First-principles data

Q: What does r2SCAN meta-GGA give for Ga2ZnMgTi2 (space group P-3m1) (2 + 2 superlattice)?
A: The enthalpy of formation is -0.28 eV/atom.

Q: What does DFT (PBEsol) give for chalcopyrite CuBS2?
A: The enthalpy of formation is -0.42 eV/atom.